Simulation summary

[HSE06+D3] monoclinic benzene (C6H6), biaxially strained by -1.5% in the (001) plane: first-shell C bond distance (max.) = 1.083 Å, strain perpendicular to the (001) plane = 1.507 %
[rVV10] triclinic C32H16B2Co2O8 [P-1], uniaxial strain ∥ [100]: +2.4% (remark: doubtful: the result may have an error that comes from the set-up or the analysis): first-shell C bond distance (max.) = 1.548 Å
[r2SCAN+D3(BJ)] triclinic C12H12Cl4AuN2 [P-1], at p = 1 GPa: first-shell C bond distance (max.) = 1.443 Å, relative change in volume ΔV/V0 = -5.254 %
[HSE06+D3] orthorhombic carbon diselenide [Pnma], at p = 4 GPa: first-shell C bond distance (max.) = 1.684 Å, relative change in volume ΔV/V0 = -31.07 %